amorphous InGaZnO4 of low density (5.53 g/cm³), Zn atom (bonded to 5 O; 3.93 Å from the defect) at interstitial H (charge +1; as a hydroxyl; nearest metals Zn at 2.3 Å, Ga at 2.5 Å, In at 2.6 Å, Zn at 2.8 Å and In at 2.9 Å); DFT (r2SCAN) (remark: such values missed their lab check; a learned potential made the glass); quadrupole coupling C_Q of ⁶⁷Zn: 21.3 MHz; field-gradient asymmetry η: 0.36